PBEsol gives PbLaScO4 (I4mm) (ε_[001] = +3%, uniaxial) a unit-cell edge length a of 3.867 Å, a c lattice constant of 13.69 Å, a mass per unit volume of 7.380 g cm⁻³, an average nearest-neighbour interatomic distance of 2.130 Å, a shortest bond length from Pb to its first coordination sphere of 2.146 Å and a longest center-to-vertex distance in the Pb coordination polyhedron of 2.146 Å.
PBEsol predicts that ScCo4Al8 (I4/mmm) (biaxially strained by +0.8% in the (110) plane) has a unit-cell edge length a of 8.381 Å, a c lattice constant of 5.068 Å, a mass per unit volume of 4.633 g cm⁻³, an average nearest-neighbour interatomic distance of 2.509 Å, a shortest bond length from Sc to its first coordination sphere of 2.797 Å and a longest center-to-vertex distance in the Sc coordination polyhedron of 3.240 Å.
PBEsol predicts that Sc3AlN4 (P4/mmm) (ε_[110] = -1.2%, uniaxial) has a unit-cell edge length a of 3.097 Å, a c lattice constant of 8.742 Å, a mass per unit volume of 4.316 g cm⁻³, an average nearest-neighbour interatomic distance of 2.117 Å, a shortest bond length from Sc to its first coordination sphere of 2.114 Å and a longest center-to-vertex distance in the Sc coordination polyhedron of 2.288 Å.
PBE gives Sc2TaNbN4 (P3m1) (at 10 GPa) a unit-cell edge length a of 3.051 Å, a c lattice constant of 21.00 Å, a mass per unit volume of 8.236 g cm⁻³, an average nearest-neighbour interatomic distance of 2.182 Å, a shortest bond length from Nb to its first coordination sphere of 2.126 Å and a longest center-to-vertex distance in the Nb coordination polyhedron of 2.247 Å.